According to DFT (PBEsol), HfTiCSb (P63mc) has a density of states within about 0.2 eV of the Fermi level of 0.565 states/eV per atom.

At the DFT (r2SCAN) level, Ba4Ge3O10 (I4/mmm) (-1.5% uniaxial strain along [110]) (remark: without LO-TO splitting) shows a top optical phonon of 585 cm⁻¹.

According to rSCAN, CaPdCu4 (F-43m) has a computed band gap of 0.0 eV.

At the LC-ωPBE level, SrV2PdO8 (P-3) shows a volume of 14 Å³ per atom.

According to rev-vdW-DF2, 2H-SnS2 (P-3m1) (-2% uniaxial strain along [1-100]) has an energy relative to the unstrained cell of 3.358 meV/atom and a uniaxial stress, positive in tension of -2.277 GPa.

According to DFT (PBEsol), SnSi5C2 (Amm2) has a lowest optical phonon at the zone centre (negative if imaginary) of 87.30 cm⁻¹.

According to PET-OMAD-S (machine-learned potential), Ga2AlAsSeS2 (Cm) has a volume of 23 Å³ per atom.

At the DFT (PBEsol) level, V6SnSb (Pm-3) shows a resistivity at 300 K of 84 μΩ cm.